Computed values

[GGA-PBE] (100)-oriented orthorhombic WMo₃N₂ surface (Imm2, No. 44), 6.3 Å thick film: nearest-neighbor distance averaged over all atoms = 2.080 Å, geometric slab thickness excluding atomic radii = 4.519 Å, minimum interatomic distance = 1.989 Å
[GGA-PBE] triclinic NaLiSc₄Au₂O₈ (P1̄, No. 2): atomic volume = 14.0 Å^3/atom